First-principles data

Calculations on TiVRu<sub>2</sub> (Fm-3m, no. 225) with GGA-PBE yield an enthalpy of mixing ΔH<sub>mix</sub> from the Pm-3m end members VRu and TiRu of 17.81 meV atom⁻¹.